First-principles data

Ti4Ni2O (space group Fd-3m) / vdW-DF2 / lattice constant a: 11.532 Å [measured: a = 11.3 Å (E9_3)]